Calculated properties

crystal	space group	system	experiment	functional	remark	m$_e$* [m_e]
trigonal Pb$_2$SSe	P3m1	-	-	PBEsol	-	0.28
orthorhombic GeHfO$_8$SiTi	Imm2	-	-	PBE	-	0.58
rhombohedral OZn	R$\bar{3}$m	using the NiO cell parameters	unstrained OZn (wurtzite, P63mc): electron mass 0.275 m_e (6 K, cyclotron resonance)	PBE	-	0.21
HfZr3O8	Amm2	-	-	PBEsol	-	0.79
Sc2GaAl2N5	R-3m	on the lattice of Sc2InAl2N5	-	LDA	-	0.37
HgGeSe2	Pmn21	+1.2% biaxial strain in the (001) plane	-	PBE	doubtful: it relaxed to a cell whose proportions differ from the given one's by over 8%	0.35
Li4Ti2PbSiO10	P-4m2	on the lattice of Li4Ti2SiGeO10	-	PBEsol	-	2.48
hexagonal HgS$_2$Zn	P6$_3$mc	-	-	r2SCAN	-	0.10
Bi$_2$S$_3$	-	2D slab, using the Bi$_2$Se$_3$ cell parameters	-	PBE	-	0.15
Y2Sc2GaN5	R3m	-3% biaxial strain in the (0001) plane	-	PBEsol	doubtful: the gap is so narrow that the bands may be inverted	0.24
cubic K2SiF6	Fm-3m	+0.8% uniaxial strain along [001]	-	PBE	-	0.58
orthorhombic O$_{10}$P$_2$TaV	Amm2	-	-	r2SCAN	doubtful	2.14